{"formula": "clean Al(110) surface after addition of 6.7 Cl/nm²", "case": "recoil ejection of Cl from the surface, outermost Cl coordinated to 1 Al of the surface, one run after a 4.793 eV kick straight out along the normal, lateral cell area 0.90 nm², 0 K", "xc": "r2SCAN molecular dynamics", "kinetic energy of Cl along the surface normal at t = 10.3 fs [eV]": 4.02, "kinetic energy of Cl along the surface normal at t = 22.6 fs [eV]": 2.96, "kinetic energy of Cl along the surface normal at t = 37.05 fs [eV]": 2.10, "kinetic energy of Cl along the surface normal at t = 51.19 fs [eV]": 1.55, "kinetic energy of Cl along the surface normal at t = 71.23 fs [eV]": 1.08, "kinetic energy of Cl along the surface normal at t = 94.31 fs [eV]": 0.82}